| formula | symmetry | theory | field gradient Vzz (Hf) [×10²¹ V/m²] | field gradient's asymmetry (Hf) | quadrupole coupling size (Hf) [MHz] | highest NQR line (Hf) [MHz] | field gradient Vzz (W) [×10²¹ V/m²] | field gradient's asymmetry (W) |
|---|---|---|---|---|---|---|---|---|
| hexagonal B6 Hf2 W1 | P6/mmm | r2SCAN | 9.84 | 0.00 | 802 | 172 | 4.41 | 0.00 |